Calculated properties

formula  system  theory  remark  adsorption energy relative to that on the clean surface (positive = destabilized) [eV]
Ru(acac)3 adsorbed on Al-precovered Ru(10-15) (5.9 Al/nm²)  1.69 nm² cell, acac: acetylacetonate  RPBE//rev-vdW-DF2  the same calculation in rev-vdW-DF2 missed its lab check on clean surfaces; the clean surface was searched harder than the layer; it binds differently on the clean surface  1.76
SiHCl2 on Ni/Si-terminated NiSi(111) + 1.9 Me-amd/nm² precoverage  1.54 nm² cell, Me-amd: N,N'-dimethylacetamidinate  rev-vdW-DF2  this method missed its lab check on clean surfaces; the layer rearranges into a higher form than its reference, and a lower one may exist; the search may have missed a lower arrangement of the layer; the clean surface's cell may differ in width  -0.11
MoO2I2 on Mo(110) with 5.3 preadsorbed I atoms per nm²  1.12 nm² surface supercell  RPBE//rev-vdW-DF2  the same calculation in rev-vdW-DF2 missed its lab check on clean surfaces; the layer rearranges into a higher form than its reference, and a lower one may exist; it may split as it lands  3.65
Rh(EtCp)(chd) adsorbed on Rh(111) precovered with 7.6 O per nm²  1.57 nm² cell, chd: 1,3-cyclohexadiene  rev-vdW-DF2  this method missed its lab check on clean surfaces; the layer rearranges into a lower form than its reference; includes a transfer of charge that depends on the cell, and is probably overstated; the layer has a lower arrangement that the search missed; the search may have missed a lower arrangement of the layer; it binds differently on the clean surface  0.26